crystal	symmetry	system	functional	result
NiCdGa4Bi4	C222	at 4.5 GPa	vdW-DF-cx	mean density of states in a window of roughly ±0.2 eV centred on EF 0.469 states/eV per atom
Sr3AsBi	#221	under 1.5 GPa pressure	DFT-PBEsol	volume per atom 37.3 Å³/atom